Calculated properties

According to DFT (PBEsol), Ag₃Zn [Imm2] has a mean separation ⟨d⟩ between silver and its 12 closest neighbors of 2.832 angstrom.